DFT results

formula, space group, method, result
barium palladium antimonide (BaPdSb₂), Cmcm, PBEsol with spin–orbit coupling, plasma energy ħω_p 3.4 eV; Fermi velocity v_F (rms) 0.63 ×10⁶ m/s; ω_log 8.9 meV; Allen–Dynes root-mean-square phonon frequency ω_2 11 meV; λ⟨(ħω)²⟩ 45 meV²; energy below which phonons contribute 50% of the EPC constant λ 8.7 meV
gadolinium palladium silicide (GdPd₂Si₂), I4/mmm, GGA-PBEsol, plasma energy ħω_p per spin 3.3 eV; N(E_F) per spin 0.25 per eV per atom; EPC constant λ (each spin) 0.38; transport EPC parameter in each spin channel 0.40
Zr6Bi2P, P-62m, r²SCAN, plasma energy ħω_p 2.3 eV; Fermi velocity v_F (rms) 0.25 ×10⁶ m/s; D(E_F) including both spins 0.69 per eV per atom; electron-phonon coupling strength 0.62; transport e-ph coupling strength (λ_tr) 0.64; energy below which phonons contribute 50% of the transport coupling constant λ_tr 16 meV
intermetallic NdAuIn, P6̄2m, r²SCAN, plasma energy ħω_p 3.2 eV; Fermi velocity v_F (rms) 0.46 ×10⁶ m/s; D(E_F) including both spins 0.44 per eV per atom; electron-phonon coupling strength 0.33; transport e-ph coupling strength (λ_tr) 0.39; energy below which phonons contribute 50% of the transport coupling constant λ_tr 8.7 meV
intermetallic HfFe₄Al₈, I4/mmm, GGA-PBEsol, majority-spin plasma energy 2.6 eV; N(E_F) for majority spin 0.17 per eV per atom; EPC constant λ (majority spin) 0.18; majority-spin transport electron-phonon coupling constant 0.18; Drude plasma energy ħω_p in the minority-spin channel 2.1 eV; N(E_F) for minority spin 0.33 per eV per atom
InTi3Se6, R-3, r²SCAN, plasma energy ħω_p 2.1 eV; Fermi velocity v_F (rms) 0.33 ×10⁶ m/s; D(E_F) including both spins 0.43 per eV per atom; electron-phonon coupling strength 0.35; transport e-ph coupling strength (λ_tr) 0.54; energy below which phonons contribute 50% of the transport coupling constant λ_tr 16 meV
intermetallic Cu₃Al, P6₃/mmc, r²SCAN, ω_p (E ∥ a) 7.7 eV; plasma frequency ω_p along c 9.2 eV
scandium telluride (Sc₈Te), P6̄2m, r²SCAN, plasma energy ħω_p 2.4 eV; Fermi velocity v_F (rms) 0.23 ×10⁶ m/s; D(E_F) including both spins 1.03 per eV per atom; electron-phonon coupling strength 0.38; transport e-ph coupling strength (λ_tr) 0.53; energy below which phonons contribute 50% of the transport coupling constant λ_tr 15 meV